| Crystal | Symmetry | System | Theory | Remark | Result |
|---|---|---|---|---|---|
| Mn5Si3-type Zr$_5$Si$_3$ | P6$_3$/mcm | crystal structure from r2SCAN | PBEsol + Boltzmann transport with a constant mean free path | the same calculation in r2SCAN missed its lab check; a component's sign depends on the scattering that is assumed | ordinary weak-field Hall coefficient at 295 K (negative if electron-like) (field along a) -1.26 ×10⁻¹⁰ m³/C; ordinary weak-field Hall coefficient at 295 K (negative if electron-like) (field along c) 2.20 ×10⁻¹⁰ m³/C; ordinary weak-field Hall coefficient at 295 K (negative if electron-like) (averaged over directions) -0.104 ×10⁻¹⁰ m³/C |
| TiAl3 | I4/mmm | F trapped at a vacancy of Ti, F next to 3 Al | RPBE on rescaled r2SCAN geometries | not checked against measurements | binding energy of interstitial F to the vacancy (positive if they attract, without zero-point energy) 1.60 eV; binding energy of interstitial F to the vacancy (positive if they attract, with zero-point energy from r2SCAN) 1.62 eV |
| hcp elemental sodium | - | - | r2SCAN + Boltzmann transport with electron-phonon scattering | this method missed its lab check on Hall coefficients for a constant mean free path | ordinary weak-field Hall coefficient at 295 K (negative if electron-like) (field along a) -2.35 ×10⁻¹⁰ m³/C; ordinary weak-field Hall coefficient at 295 K (negative if electron-like) (field along c) -2.35 ×10⁻¹⁰ m³/C; ordinary weak-field Hall coefficient at 295 K (negative if electron-like) (averaged over directions) -2.35 ×10⁻¹⁰ m³/C; phonon-limited Hall mobility at 295 K (from the means over directions) 85 cm²/(V s) |
| threefold-coordinated Ge with two Si and one Ge neighbours and an unpaired dangling bond, near SiO$_2$ on relaxed Si$_{0.25}$Ge$_{0.75}$(001) | - | 0.9 Å into the Si0.25Ge0.75 from interface 1, total charge +1, reaction: Ge-H + H on an anion → bare Ge + H2 | HSE06 + transition-state theory with a kT/h prefactor | one path at one site in one model; this method missed its lab check | log10 of the zero-point-corrected reverse rate per second (at 125 °C) 6.6; log10 of the zero-point-corrected reverse rate per second (at 400 °C) 9.4 |
| clean rutile SnO$_2$(110) surface | - | reaction Sn(HCOO)3* + HCOOH(g) → Sn(HCOO)4* + H* (on O) at a top Sn atom (originally bonded to 5 O), 1.29 nm² slab cell | HSE06-D3(BJ)//r2SCAN+rVV10 | not checked against measurements; a state may be metastable; sensitive to the slab's thickness; the last uptake includes an O atom's return to its site | reaction energy of the ligand's uptake 0.03 eV |
| bare monoclinic HfO2(001) | - | etch step CH3Cl(g) → CH3 (on 1 O) + Cl (on 2 Hf) (CH3Cl breaking its C-Cl bond), 1.06 nm² cell | rev-vdW-DF2//r2SCAN+rVV10 | not checked against measurements; the surface is metastable, as it has a lower form | activation barrier (from the adsorbed state) 1.63 eV; transition-state energy (relative to the separated reactants) 0.87 eV; reverse barrier 2.65 eV |
| an isolated pair of neutral H and Y atoms | - | lowest electronic state found, the interaction energy over the bare nuclei's repulsion | scalar-relativistic r2SCAN | not checked against measurements | screening function (0.05 Å apart) 0.667; screening function (0.07 Å apart) 0.585; screening function (0.1 Å apart) 0.491; screening function (0.125 Å apart) 0.427; screening function (0.15 Å apart) 0.373; screening function (0.2 Å apart) 0.288 |
| amorphous Al2O3 with 7.2 OH per nm² | - | Cl atom (bonded to Al of the surface) of reacted SiHCl3 (split into Cl2H2OSi (with OH from the slab, with no bond to the surface) and Cl (on Al)), coverage 0.90 per nm² | PBEsol ΔSCF on r2SCAN+rVV10 geometries | its lab check passed, but had no case like this; one small patch, and a learned potential made the glass; the surface is metastable, as it has a lower form; other products may be lower | core-level Cl 2p3/2 binding energy (from the vacuum level of the adsorbate-free surface, calibrated to one measured line) 203.41 eV |
| Hf-substituted wurtzite AlN (cation-site fraction 6.25%) with compensating cation vacancies (cation-site fraction 2.08%) | - | (0001) film, -3% biaxial strain, one Al$_{44}$Hf$_3$N$_{48}$ SQS | r2SCAN meta-GGA | not checked against measurements | lattice constant a 3.048 Å; lattice constant c 5.095 Å |
| gaseous Ir(O)H | - | name: hydridooxoiridium | binary-encounter-Bethe (BEB) theory on Hartree-Fock orbitals with an ωB97M-V threshold | not checked against measurements; Hartree-Fock's electronic state may differ from DFT's | peak total electron-impact ionization cross section 7.36 Å²; electron energy at the peak of the ionization cross section 80 eV |
| asymmetrical tilt grain boundary Σ3 (331)/(5 5 11), rotation axis [1-10], in fcc Cu | - | - | PBEsol + Landauer transport | the same calculation in r2SCAN missed its lab check | specific resistance 0.0946 fΩ m²; mean electron reflection probability (incident from the (331) grain) 10.8 %; mean electron reflection probability (incident from the (5 5 11) grain) 8.72 %; Landauer conductance per area 1.034 ×10¹⁵ S/m² |
| dissociative (e,2e) reaction of gas-phase Hf(O)H leading to neutral HfH and the O⁺ ion | - | - | CCSD(T)//ωB97X-D3(BJ) | not checked against measurements | thermochemical threshold energy at 0 K 21.23 eV |